Within SevenNet-0 (machine-learned potential), the lead titanium ruthenium oxide Pb₂TiRuO₆ [P4/mmm, #123] is found to have a formation energy of -1.6 eV/atom.
Ge1 S1 [Cmcm, #63] was studied in LDA, where its formation energy equals -0.4 eV/atom. In experiments on Ge1 S1 (Pnma), the formation enthalpy is -69 kJ/mol (298 K).
C1 Mo1 Sn1 Zr1 [Pmm2, #25] was studied in PET-OMAD-S (machine-learned potential), where its formation energy equals 0.7 eV/atom.
Within PBEsol, the hafnium cobalt nickel silicide Hf₂CoNiSi₂ [R3m, #160] is found to have a formation energy of -0.7 eV/atom.